HfSi8V3 in Amm2, [001] axis strained uniaxially by +0.75% / DFT (PBEsol) / a-axis length: 7.126 Å / b-axis length: 3.463 Å / lattice constant c: 13.22 Å / mass per unit volume: 5.661 g cm⁻³ / average nearest-neighbor distance: 2.459 Å / distance from hafnium to the closest atom in its first coordination shell: 2.633 Å
MnFe2Ta2O8 in C2/c / PBE+U / a-axis length: 19.50 Å / b-axis length: 6.104 Å / lattice constant c: 5.290 Å / angle β between the conventional lattice vectors a and c: 90.10 °
LiMn4NaS8 in F-43m, pressure: 10 GPa / DFT (PBEsol) / a-axis length: 9.557 Å / mass per unit volume: 3.852 g cm⁻³ / average nearest-neighbor distance: 2.252 Å / distance from sulfur to the closest atom in its first coordination shell: 2.228 Å / distance from S to its farthest first-shell neighbor: 2.351 Å / volumetric strain: -10.06 %
NbO4Zr in P4/mmm, [001] axis strained uniaxially by +2.4% / DFT (PBE) / a-axis length: 3.571 Å / lattice constant c: 5.149 Å / mass per unit volume: 6.275 g cm⁻³ / average nearest-neighbor distance: 2.191 Å / distance from oxygen to the closest atom in its first coordination shell: 2.187 Å / distance from O to its farthest first-shell neighbor: 2.625 Å